DFT results

DFT (r2SCAN) gives the Zr_Rh defect in RhSi in Pnma, #62 a Bader charge of Zr of 1.59 e, a magnetic moment of Zr of 0 μB, a relaxation volume of 10.9 Å³, a shortest Zr-Si distance of 2.62 Å and a shortest Zr-Rh distance of 2.80 Å.

DFT (r2SCAN) gives an extra Zr atom in amorphous Ru46W28N26 (relaxed from the largest voids, mean over sites) (remark: a learned potential made the glass) a Bader charge of Zr (at the easiest hop's saddle) of 1.97 e, a Bader volume of Zr (at the easiest hop's saddle) of 12.2 Å³, a magnetic moment of Zr (at the easiest hop's saddle) of 0 μB and a distance from Zr to its nearest atom (at the easiest hop's saddle) of 2.11 Å.

DFT (r2SCAN) gives a Zr atom (bonded to 6 O at 2.04 to 2.21 Å; bonded to the added O; 3.1 Å into the monoclinic ZrO2(010) from the electrode's outer plane) at interstitial O (4.3 Å into the monoclinic ZrO2(010) from the electrode's outer plane) in a stack of monoclinic ZrO2(010) sandwiched between TiN(001) electrodes with an excess of 5.5 O atoms/nm² (remark: one small model of the interface; includes a wider rearrangement of the stack) a Bader charge of Zr (ground state) of 2.67 e and a gain of electrons on the atom with a core hole (in the bands within about 1 eV of the Fermi level) of 0.53.

DFT (r2SCAN) predicts that vacancy-mediated migration of Zr in PtAl2 in Fm-3m, #225 (replacing aluminum, with an aluminum-site vacancy as its partner) has a Bader charge of Zr (in the lowest state) of 1.74 e, a magnetic moment of Zr (in the lowest state) of 0 μB, a relaxation volume (in the lowest state) of 3.5 Å³, a shortest Zr-Pt distance (in the lowest state) of 2.61 Å and a shortest Zr-Al distance (in the lowest state) of 3.05 Å.